Within DFT-r2SCAN, Y3Ru2Sn3 (space group C2/m) is found to have a reflectance (λ = 450 nm) of 49 %, a reflectance (λ = 550 nm) of 52 %, a reflectance (λ = 633 nm) of 53 % and a reflectance (λ = 650 nm) of 53 %.
Within DFT-r2SCAN, Ni₄ZrSc₃ (space group R3̄m) is found to have a reflectance (λ = 450 nm) of 40 %, a reflectance (λ = 550 nm) of 38 %, a reflectance (λ = 633 nm) of 36 % and a reflectance (λ = 650 nm) of 38 %.
AlCuBaGe₂ (space group I4̄m2) was studied in DFT-r2SCAN, where its reflectance (λ = 450 nm) equals 51 %, its reflectance (λ = 550 nm) equals 50 %, its reflectance (λ = 633 nm) equals 52 % and its reflectance (λ = 650 nm) equals 52 %.
Ta₂BAs (space group P6₃/mmc) was studied in DFT-r2SCAN, where its reflectance (λ = 450 nm) equals 41 %, its reflectance (λ = 550 nm) equals 46 %, its reflectance (λ = 633 nm) equals 50 % and its reflectance (λ = 650 nm) equals 51 %.